Al impurity at the fcc Cu Σ9[1$\bar{1}$0](111)/($\bar{1}$$\bar{1}$5) asymmetric tilt grain boundary, substituting on the most compressed Cu site, one solute atom per 1.00 nm² by r2SCAN meta-GGA (remark: this method missed its lab check) -> segregation energy ΔE$_{seg}$ from a bulk Cu substitutional site (negative if bound) 0.09 eV